r2SCAN run on ceria (CeO2), As(O) defect (remark: this charge state isn't settled) finished: distance from the As atom to its nearest neighbour, Ce (charge -1) = 2.60 Å, displacement of the As atom from the lattice site (charge -1) = 0.00 Å
r2SCAN+rVV10 run on amorphous HfO2 with 6.7 OH per 100 Å² of surface, inhibitor layer of tris(dimethylamino)(methyl)silane (bound by SiMe(NMe2)3 + H* → SiC5H15N2* + C2H7N), supercell area 1.19 nm², surface density 0.8 molecules per nm² (remark: one patch of a glass that a learned potential made; this layer may not form) finished: mean length of the Si-O bonds to the surface = 1.60 Å, mean Bader charge of a molecule's largest adsorbed fragment = 0.89 e, change in the cell's dipole moment from the uninhibited surface (positive if its positive end points outward) = 0.32 e Å
HSE06 on r2SCAN geometries run on amorphous In-Zn mixed oxide with a molar In-to-Zn ratio of 5:1, In atom (bonded to 6 O; 2.80 Å from the defect) at interstitial H (charge +1; as a hydroxyl; nearest metals In at 2.5 Å, In at 2.7 Å, In at 2.8 Å, In at 2.8 Å and In at 2.9 Å) (remark: such values missed their lab check, which had only other elements; a learned potential made the glass) finished: quadrupole coupling C_Q of ¹¹⁵In = 209 MHz
rev-vdW-DF2 run on PCl3 on clean RuAl(110), coverage 1.00 × 10¹⁴ cm⁻², molecular state (remark: at best metastable, as a reacted form is lower in r2SCAN+rVV10) finished: shortest bond from adsorbate P to surface Ru = 2.16 Å
r2SCAN run on Cl on O's site in amorphous InGaZnO4, at an O site originally bonded to Zn at 1.96 Å, In at 2.03 Å, In at 2.08 Å, Fermi level at the conduction band minimum, against ½Cl2 and ½O2 (remark: a learned potential made the glass; not checked against measurements; one site in one model; the ion has left its site, so it's more like an interstitial near a neutral vacancy) finished: formation energy (charge -1) = 1.62 eV
ωB97M-V//ωB97X-D3(BJ) run on gas-phase ion-pair formation e⁻ + HfCpCl3 → HfCl3⁺ + Cp⁻ + e⁻ (remark: not checked against measurements) finished: thermochemical threshold energy at 0 K = 10.55 eV
r2SCAN+rVV10 run on amorphous Si3N4 with 4.3 NH2 and 4.3 NH per 100 Å² of surface, tricarbonyl(trimethylenemethane)ruthenium adsorbed on a full inhibitor layer of CF3COOH (bound by CF3COOH + NH2* → C2O2F3* + NH3; 3.4 per nm²), surface cell area 1.16 nm² (remark: one patch of a glass that a learned potential made; the slab has a lower form) finished: shortest distance from the molecule's H to an inhibitor's F = 2.33 Å, height of the precursor's Ru above the undisturbed layer's top heavy atom = 0.2 Å, net Bader charge of the adsorbed molecule = 0.02 e
PBE0-D3(BJ)/SMD//B3LYP-D4 run on OH⁻-induced splitting of the Si–N bond of the water-solvated silicon nitride cluster Si(NH2)(OH)2-NHSiH3, 3 additional explicit H₂O, etchant at 1 mol L⁻¹, associative reaction path (remark: this method missed its lab check) finished: Gibbs energy of the third intermediate relative to the separated reactants (adduct, 25 °C) = -2.1 kJ/mol, Gibbs energy of the fourth intermediate relative to the separated reactants (adduct, 25 °C) = 41.6 kJ/mol, Gibbs energy of the product complex relative to the separated reactants (25 °C) = -32.3 kJ/mol
harmonic transition-state theory on rev-vdW-DF2 run on Langmuir–Hinshelwood reaction between MoO2(NH)Br* and H* giving MoO2(NH)* and HBr* on Mo/N-terminated beta-Mo2N(001) (remark: this method missed its lab check on barriers; the program warned about an electronic state; only an estimate, as no saddle converged) finished: log10 of the forward rate constant in s⁻¹ (200 °C, per site at unit coverages) = -16.3, log10 of the forward rate constant in s⁻¹ (300 °C, per site at unit coverages) = -10.8, log10 of the forward rate constant in s⁻¹ (400 °C, per site at unit coverages) = -7.0
transition-state theory on ωB97M-V//PBE0-D3(BJ) run on gas-phase reaction Mo(NtBu)2(NMe2)2 + HF → Mo(NtBu)2F(NMe2) + HNMe2 (remark: not checked against measurements; the reactants first form a complex; the barrier from the reactants' complex may be much higher) finished: log10 of the rate per molecule in s⁻¹ under 100 Pa of the co-reactant (200 °C) = 4.7, log10 of the rate per molecule in s⁻¹ under 100 Pa of the co-reactant (300 °C) = 4.3, log10 of the rate per molecule in s⁻¹ under 100 Pa of the co-reactant (400 °C) = 4.0
DD-PBE0 on HSE06 geometries run on 4H-SiC [P63mc], vacancy of Si, 4H polytype, charge -2, spin 1, on the quasi-cubic site of Si, about Cs symmetry, nucleus: Si with 4 C at 1.82 to 1.90 Å, 3.69 Å from the atom with the most spin, mean of 2 alike (remark: not fully relaxed; the isotropic part lacks core polarization) finished: isotropic ²⁹Si hyperfine coupling a = 11.8 MHz, axial ²⁹Si hyperfine coupling b (A∥ = a + 2b) = 0.16 MHz
ωB97M-V//ωB97X-D3(BJ) run on WCl2Br⁻(g) → WClBr(g) + Cl⁻(g) (remark: not checked against measurements; a ground state's spin is unsure) finished: dissociation energy at 0 K = 2.80 eV